First-principles data

Compound	Space group	Case	Method	Remark	Result
Ga1 Ru4 Zr3	P4/mmm	neutral gallium-site vacancy, 32-atom supercell, referenced to the pure elements	MS1	doubtful: it includes the strain energy of another functional's geometry	formation enthalpy 3.63 eV
SbTaO4	Pnna	N substituting for O (2-fold site), 3.12% N	SOGGA	-	net spin magnetic moment per cell 1.003 μB; max. atomic spin moment ms 0.479 μB
Cr4SbSe8	R-3m	neutral H interstitial, 26-atom cell	PBEsol+DMFT	-	maximum dynamically screened moment of a d shell in the paramagnetic state 3.405 μB; maximum instantaneous local moment of a d shell 3.610 μB
Pt1 Sc6 Te2	P31m	neutral platinum-on-scandium antisite (11-fold site), 27-atom supercell, referenced to the pure elements	GGA-PBEsol	-	formation enthalpy 0.09 eV
NbIrCuAl	F-43m	-	GGA-PBEsol	without LO-TO splitting	highest Γ-point phonon frequency 284 cm^-1
Au2 Ba2 Lu1 Sc1 Te6	C2/m	-	r²SCAN0	doubtful: the cell and its end members may not have kept one structure	energy of mixing ΔE_mix (reference states: BaScAuTe3 and BaLuAuTe3, both in space group Cmcm) -0.258 meV atom⁻¹
O1 Sc3	P63/mcm	neutral scandium self-interstitial, supercell of 24 atoms, under oxygen-rich conditions	DFT-LDA	doubtful: it includes the strain energy of another functional's geometry	formation enthalpy 4.22 eV
Al2 Ce1 Ge2	P-3m1	-	r²SCAN	-	average DOS within approximately ±0.2 eV of the Fermi level 0.941 states/eV per atom; degree of spin polarisation around EF 71.57 %; max. atomic spin moment ms 1.065 μB
N6 Nb5 Zr1	P-6m2	neutral nitrogen-site vacancy (site 3 of 3), simulation box of 48 atoms	r²SCAN	-	average DOS within approximately ±0.4 eV of the Fermi level 0.300 states/eV per atom
In3 Ni2	P-3m1	lutetium substitutional on indium (11-fold site), 1/18 substitution	HSE	-	average DOS within approximately ±0.4 eV of the Fermi level 0.282 states/eV per atom
Ag6 Mg1 Pd2	C2/m	-	r²SCAN	-	minimum nearest-neighbour distance 2.800 angstrom
As1 Ni1 Ti2	P21/m	(100) face, thickness t = 9.3 Å	r²SCAN	-	avg. NN distance rNN 2.436 angstrom; film thickness (nucleus to nucleus) 8.449 angstrom; minimum nearest-neighbour distance 2.362 angstrom
LaAgZn2	Pnma	(001) surface, 15.3 Å film	SOGGA	-	electron work function 2.82 eV
Ba2InGaO5	Cm	-	GGA-PBEsol	-	average electron effective mass 0.32 mₑ
Al2 As3 Ga4 P3	Pm	neutral gallium-on-arsenic antisite (site 2 of 3), 24-atom supercell, referenced to the pure elements	GGA-PBEsol	doubtful	formation enthalpy 1.69 eV
SrRuSb2	P4/nmm	(100) surface, 6.5 Å film	r²SCAN+D3(BJ)-ATM	-	calculated band gap Eg 0.00 eV